Simulation summary

reaction Si(CH3)(OCH(CH2N(CH3)2)(CH3))* → SiOCH(CH2N(CH3)2)(CH3)* + CH3* on Cu(111) | rev-vdW-DF2 | d(C–Si) at the transition state for the bond being cleaved: 2.71 Å | rigid-slab imaginary frequency at the first-order saddle point, given as a positive number: 133 cm^-1 | net Bader charge of the adsorbate at the transition state: 0.15 e | zero-point energy contribution to the forward activation barrier: -0.03 eV
reaction Si(CH3)(OCH(CH2N(CH3)2)(CH3))* → SiOCH(CH2N(CH3)2)(CH3)* + CH3* on Ni(111) | rev-vdW-DF2 | d(C–Si) at the transition state for the bond being cleaved: 2.61 Å | rigid-slab imaginary frequency at the first-order saddle point, given as a positive number: 116 cm^-1 | net Bader charge of the adsorbate at the transition state: 0.50 e | zero-point energy contribution to the forward activation barrier: -0.03 eV
SiFCH₃* → CH₃* + SiF* on Ni-terminated δ-Ni₂Si(100) (b < a < c) | rev-vdW-DF2 | d(C–Si) at the transition state for the bond being cleaved: 2.57 Å | rigid-slab imaginary frequency at the first-order saddle point, given as a positive number: 82 cm^-1 | net Bader charge of the adsorbate at the transition state: 0.25 e | zero-point energy contribution to the forward activation barrier: -0.04 eV
the reaction SiICH2CHCH2* → CH2CHCH2* + SiI* on Co/Si-terminated CoSi(100) | rev-vdW-DF2 | d(C–Si) at the transition state for the bond being cleaved: 2.44 Å | rigid-slab imaginary frequency at the first-order saddle point, given as a positive number: 232 cm^-1 | net Bader charge of the adsorbate at the transition state: -0.29 e | zero-point energy contribution to the forward activation barrier: -0.05 eV
the reaction SiCl2CH2CHCH2* → CH2CHCH2* + SiCl2* on Ni/Si-terminated NiSi(111) | rev-vdW-DF2 (remark: the saddle has no imaginary mode on a rigid slab) | d(C–Si) at the transition state for the bond being cleaved: 3.16 Å | net Bader charge of the adsorbate at the transition state: -1.60 e | zero-point energy contribution to the forward activation barrier: -0.05 eV
reaction SiClCH₃* → CH₃* + SiCl* on Ru/Si-terminated CsCl-type RuSi(110) | rev-vdW-DF2 | d(C–Si) at the transition state for the bond being cleaved: 2.26 Å | rigid-slab imaginary frequency at the first-order saddle point, given as a positive number: 187 cm^-1 | net Bader charge of the adsorbate at the transition state: -0.05 e | zero-point energy contribution to the forward activation barrier: -0.04 eV
decomposition of surface-bound SiC to atomic C and Si on the aluminum-terminated (110) facet of Al₃Ta | rev-vdW-DF2 | d(C–Si) at the transition state for the bond being cleaved: 2.94 Å | rigid-slab imaginary frequency at the first-order saddle point, given as a positive number: 101 cm^-1 | zero-point energy contribution to the forward activation barrier: -0.01 eV
SiH₃CH₃* dissociation into CH₃* + SiH₃* on the silicon-terminated (210) surface of TiSi (b < c < a setting) | rev-vdW-DF2 | d(C–Si) at the transition state for the bond being cleaved: 2.27 Å | rigid-slab imaginary frequency at the first-order saddle point, given as a positive number: 111 cm^-1 | net Bader charge of the adsorbate at the transition state: -0.67 e | zero-point energy contribution to the forward activation barrier: -0.06 eV
the reaction SiBr2CH3* → CH3* + SiBr2* on Si-terminated C49-TiSi2(021) (axes a < c < b) | rev-vdW-DF2 (remark: a lower path, on which other bonds change too, may exist) | d(C–Si) at the transition state for the bond being cleaved: 2.18 Å | rigid-slab imaginary frequency at the first-order saddle point, given as a positive number: 226 cm^-1 | net Bader charge of the adsorbate at the transition state: -0.54 e | zero-point energy contribution to the forward activation barrier: -0.09 eV
reaction SiC* → C* + Si* on Si-terminated Mo3Si(110) | rev-vdW-DF2 | d(C–Si) at the transition state for the bond being cleaved: 3.76 Å | rigid-slab imaginary frequency at the first-order saddle point, given as a positive number: 115 cm^-1 | net Bader charge of the adsorbate at the transition state: -1.56 e | zero-point energy contribution to the forward activation barrier: -0.03 eV
reaction cyclo[C(CH3)(SiH2)CHCHCHCH]* → (MeCp)* + SiH2* on Sc/Si-terminated ScSi(010) (axes c < a < b) | rev-vdW-DF2 | d(C–Si) at the transition state for the bond being cleaved: 2.48 Å | rigid-slab imaginary frequency at the first-order saddle point, given as a positive number: 183 cm^-1 | net Bader charge of the adsorbate at the transition state: -1.03 e | zero-point energy contribution to the forward activation barrier: -0.04 eV
the reaction SiHCH3* → CH3* + SiH* on Ru(0001) | rev-vdW-DF2 (remark: the barrier may be far too high, as the path may not begin at the reactant's lowest pose) | d(C–Si) at the transition state for the bond being cleaved: 2.27 Å | rigid-slab imaginary frequency at the first-order saddle point, given as a positive number: 181 cm^-1 | net Bader charge of the adsorbate at the transition state: 0.33 e | zero-point energy contribution to the forward activation barrier: -0.01 eV
the reaction SiClCH2CHCH2* → CH2CHCH2* + SiCl* on Si-terminated PtSi(011) (axes b < a < c) | rev-vdW-DF2 (remark: the barrier may be far too high, as the path may not begin at the reactant's lowest pose) | d(C–Si) at the transition state for the bond being cleaved: 2.69 Å | rigid-slab imaginary frequency at the first-order saddle point, given as a positive number: 61 cm^-1 | net Bader charge of the adsorbate at the transition state: -0.12 e | zero-point energy contribution to the forward activation barrier: -0.03 eV
reaction SiC* → C* + Si* on Si-terminated TaSi2(10-12) | rev-vdW-DF2 (remark: the saddle has no imaginary mode on a rigid slab; the surface itself rearranges) | d(C–Si) at the transition state for the bond being cleaved: 2.62 Å | net Bader charge of the adsorbate at the transition state: -1.61 e | zero-point energy contribution to the forward activation barrier: -0.04 eV
the reaction SiC* → C* + Si* on Mo(110) | rev-vdW-DF2 | d(C–Si) at the transition state for the bond being cleaved: 2.50 Å | rigid-slab imaginary frequency at the first-order saddle point, given as a positive number: 150 cm^-1 | net Bader charge of the adsorbate at the transition state: -1.19 e | zero-point energy contribution to the forward activation barrier: -0.02 eV
splitting of chemisorbed or physisorbed Si(CH₃)₂(CHCH₂) into Si(CH₃)₂* + CH₂CH* on aluminum-terminated θ-CuAl₂(001) | rev-vdW-DF2 | d(C–Si) at the transition state for the bond being cleaved: 2.53 Å | rigid-slab imaginary frequency at the first-order saddle point, given as a positive number: 46 cm^-1 | net Bader charge of the adsorbate at the transition state: -2.23 e | zero-point energy contribution to the forward activation barrier: -0.05 eV